| Compound | Space group | Functional | Mean energy of the filled zirconium 4d states measured from the Fermi level [eV] | Number of 5s electrons per tellurium atom in filled states | Mean energy of the filled tellurium 5s states measured from the Fermi level [eV] | Number of 5p electrons per tellurium atom in filled states | Mean energy of the filled tellurium 5p states measured from the Fermi level [eV] |
|---|---|---|---|---|---|---|---|
| K2UZr2Te6 | C2/m, #12 | r2SCAN+rVV10 | -3.10 | 1.7 | -11.56 | 4.6 | -3.18 |